Computed values

Within r2SCAN+rVV10, amorphous In-Sn-O (cation ratio In:Sn = 71:29) (remark: a learned potential made the glass; this method failed its lab check; its conductivities tend to be low) is found to have an AF thermal conductivity at 300 K of 0.802 W m-1 K-1 and a thermal diffusivity at 300 K of 0.324 mm²/s.